β-Si3N4(0001) with 6.0 NH2 and 6.0 NH per nm², band of the Si-N stretch of NH2 bonded to Hf and Si (one mode per cell) at the reacting site after the step N-H* + Hf(NMe2)4 → N-Hf(NMe2)3* + HNMe2, 1.5 nm² cell / rev-vdW-DF2 (remark: such values missed their lab check in r2SCAN+rVV10; the product may have lower forms) / ω_harm 766 cm⁻¹